First-principles data

crystal  symmetry  case  method  remark  work function φ [eV]
CoNi3  R-3m  (11-20) surface, 7.3 Å film  r2SCAN  -  4.22
intermetallic BaGa4 (100)  I4/mmm  t_film = 11.3 Å  PBEsol  -  3.60
intermetallic Ru2Rh3Pt4 (100)  C2/m  t_film = 16.4 Å  optB88-vdW  -  4.98
InSnSe3 (indium tin selenide)  -  neutral Sn monovacancy in a sheet, 30-atom supercell  HSE06  doubtful: the run may have ended in a false, metastable or unconverged electronic or spin state  6.05
intermetallic Sc2PdAg (110)  P4/mmm  t_film = 7.0 Å  r2SCAN+D3(BJ)-ATM  -  3.49
intermetallic BaMgAg (100)  I4/mmm  t_film = 11.8 Å  r2SCAN+SOC  -  2.84
Ti3CrN4 (titanium chromium nitride)  R-3m  (11-20) surface, t_film = 4.5 Å  PBEsol  -  3.68
Y4SiSe3 (100)  I4/mmm  t_film = 14.3 Å  r2SCAN  -  2.82
intermetallic CaLaCuGa  -  thin (110)-oriented layer, around 10 angstroms thick, outermost calcium swapped out for strontium  vdW-DF  -  1.81
intermetallic Ag3Zn3Ga2 (010)  C2/m  t_film = 6.8 Å  r2SCAN  -  4.09
Zr4CoPt  P4/mcc  (101) surface, 6.2 Å film  LDA  -  3.33
MnCoGe (manganese cobalt germanide)  Pnma  (010) surface, t_film = 7.4 Å  HSE06  -  4.63